## hydroxylated (0001) surface of wurtzite ZnO with 5.6 bridging OH groups per nm², Cl atom (in Cl2Ga; bonded to Ga) of the adsorbed product of the step O-H* + GaCl3 → O-GaCl2* + HCl, surface coverage 0.92 nm⁻²
r²SCAN+rVV10 results
remark: the slab has an unscreened polarization field; the product may have lower forms
length of the Cl–Ga bond: 2.15 Å
z coordinate relative to the highest non-hydrogen atom of the slab without adsorbate: 3.4 Å

## GaN(10-10) (clean surface), Cl atom (bonded to Ga of the surface) of reacted SiCl4 (split into Cl3Si (on Ga and N) and Cl (on Ga)), surface coverage 1.01 nm⁻²
r²SCAN+rVV10 results
remark: other products may be lower
Cl(adsorbate)-Ga(surface) bond distance: 2.17 Å
z coordinate relative to the highest non-hydrogen atom of the slab without adsorbate: 2.1 Å

## clean β-Ga₂O₃(010) slab, Cl atom (bonded to Ga of the surface) of reacted SiH2Cl2 (split into SiH2 (on O) and 2 × Cl (on Ga)), surface coverage 0.73 nm⁻²
r²SCAN+rVV10 results
remark: the surface is metastable, as it has a lower form; other products may be lower
Cl(adsorbate)-Ga(surface) bond distance: 2.14 Å
z coordinate relative to the highest non-hydrogen atom of the slab without adsorbate: 2.0 Å